Ba4PbMo5O10F20 (space group P1) by r2SCAN => shear modulus 22 GPa, Young's modulus 54 GPa
Pa2GeO6 (space group P-1) by r2SCAN => shear modulus 47 GPa, Young's modulus 122 GPa
CaZnMn2N4 (space group R3m) by r2SCAN => shear modulus 106 GPa, Young's modulus 269 GPa
monoclinic CaAg2ZrO4 (space group No. 13) by r2SCAN => shear modulus 31 GPa, Young's modulus 84 GPa